InAlP2 (space group P-4m2) with 12.5% of the In atoms replaced by Si (1.4×10²¹ cm⁻³), ordered alloy, periodic neutral dopants on -42m-symmetry sites, pristine r2SCAN cell by r2SCAN (remark: not checked against measurements) -> average Si nearest-neighbor distance 2.318 Å, Si off-center displacement 0.00 Å, mean undoped-host bond length at the substitution site 2.538 Å